First-principles data

HSE06 (partly with r2SCAN force constants) + T-matrix and Boltzmann transport gives carbon vacancies in 4H-CSi (4H polytype, C(h) site, q = +2, no phonon-carrier scattering, directionally averaged) (remark: the same calculation in r2SCAN missed its lab check on dopants that give free carriers; the defect's scattering is probably a little low; rough, as it's largely extrapolated to long waves; from a small supercell, whose images affect the defect strongly; a lower structure may have been missed; this charge state may not be the stable one) a lattice thermal conductivity at 300 K (1e21 defects/cm³) of 74.7 W/(m K).
r2SCAN-D4/SMD//B3LYP-D4 gives aqueous Si-C bond breaking with water as the reactant (Si(OH)3-CH2SiH3 cluster for SiC or SiCO) (3 further explicit waters, in pure water, an alternative to the lowest path found, dissociative path) (remark: this method missed its lab check) a Gibbs energy barrier at 25 °C (largest rise from the reactants or any minimum reached first) of 172.8 kJ/mol.
ωB97M-V//r2SCAN+rVV10 predicts that the etch step (*Si)3SiCl + HCl(g) → (*Si)2SiCl2 + *SiH (HCl breaking the Si-Si back bond) on Si(111) with every top Si atom bearing a single H (surface unit cell of 1.15 nm²) (remark: not checked against measurements; other bonds change too) has a reaction energy (from the separated reactants to the product) of 0.14 eV.
r2SCAN with semicore states predicts that an O atom (bonded to 3 In at 2.01 to 2.14 Å) in amorphous In-Ga-Zn oxide (In:Ga:Zn = 4:1:1) (defect-free, quenched sample 3) (remark: such values missed their lab check; a learned potential made the glass) has a quadrupole coupling C_Q of ¹⁷O of 5.42 MHz.
RPBE gives a 2-atom W cluster on bare NiSi(010), in the setting Pnma, whose b is the shortest axis (most stable structure found, including reactions with the surface) (remark: the same calculation in r2SCAN+rVV10 missed its lab check; may include a change of the surface itself; it reacts with the surface, and a lower structure may well be missing; the thin slab distorts; the surface is metastable, as it has a lower form) a binding energy per atom against isolated adatoms (positive if bound) of 0.26 eV, an energy per atom relative to the bulk metal of 1.07 eV and a binding energy per atom against free atoms (positive if bound) of 6.59 eV.
HSE06 on r2SCAN geometries predicts that a Ga atom (bonded to 4 O; 3.96 Å from the defect) at interstitial H (charge -1; as H on metal; nearest metals Ga at 1.6 Å, Ga at 2.4 Å, In at 2.4 Å, Zn at 2.5 Å and Zn at 3.2 Å) in amorphous indium gallium zinc oxide with an atomic ratio of In:Ga:Zn = 1:1:2 (remark: such values missed their lab check; a learned potential made the glass; usually not the lowest form at this charge) has a quadrupole coupling C_Q of ⁷¹Ga of -25.6 MHz.
DFT (r2SCAN) predicts that a Zn atom (bonded to 4 O at 1.92 to 2.00 Å) in glassy InGaZnO4 (quenched, defect-free, sample ID 1) (remark: such values missed their lab check; a learned potential made the glass) has a quadrupole coupling C_Q of ⁶⁷Zn of 29.9 MHz and a field-gradient asymmetry η of 0.28.
r2SCAN+rVV10 gives the reaction [C2H5O]* + Ru(tmm)(CO)3 → [C2H5O]Ru(tmm)(CO)2* + CO (Ru(tmm)(CO)3 = tricarbonyl(trimethylenemethane)ruthenium) at a full inhibitor layer of ethanol (bound by EtOH → C2H5O* + ½ H2; 4.2 per nm²) on Pt(111) (clean surface) (1.67 nm² surface unit cell) (remark: an unconfirmed saddle; the reference layer relaxed to a lower form) a reacting Ru-O distance at the transition state of 2.71 Å and a reacting Ru-C distance at the transition state of 2.73 Å.